Crystal & System & Theory & Remark & Result \\
\hline
reaction Ni(CH2CHCH2)(Cp)* + H* → Ni(CH2CHCH2)* + CpH* on Ni/Si-terminated NiSi(010) (axes b < a < c) & - & harmonic transition-state theory on rev-vdW-DF2 & this method missed its lab check on barriers; the saddle is only one stage's, and another may be higher; DFT didn't follow the whole path & log10 of the forward rate constant in s⁻¹ at 200 °C, per site at unit coverages 1.0; log10 of the forward rate constant in s⁻¹ at 300 °C, per site at unit coverages 3.1; log10 of the forward rate constant in s⁻¹ at 400 °C, per site at unit coverages 4.6; log10 of the reverse rate constant in s⁻¹ at 300 °C, per site at unit coverages -10.9 \\
HCHO* → CH$_2$* + O* on acac-precovered Ru(0001) (2.5 acac/nm²) & 1.59 nm² cell, acac: acetylacetonate & harmonic transition-state theory on optB88-vdW//rev-vdW-DF2 & the same calculation in rev-vdW-DF2 missed its lab check on clean surfaces' barriers; the barrier may be too high, as the path starts above the reactants' lowest state & lg(k$_{fwd}$/s⁻¹) at 200 °C 3.0; lg(k$_{fwd}$/s⁻¹) at 300 °C 4.8; lg(k$_{fwd}$/s⁻¹) at 400 °C 6.0; log10 of the reverse rate constant in s⁻¹ at 300 °C, per site at unit coverages -4.6 \\